BaCaAu2 (P4/mmm) | r2SCAN | EFG V_zz (Ba): -6.49 ×10²¹ V/m² | electric field gradient asymmetry η at the barium nucleus: 0.00 | magnitude of C_Q(Ba): 37.1 MHz | highest ν_NQR(Ba): 18.5 MHz | EFG V_zz (Ca): 2.60 ×10²¹ V/m² | electric field gradient asymmetry η at the calcium nucleus: 0.00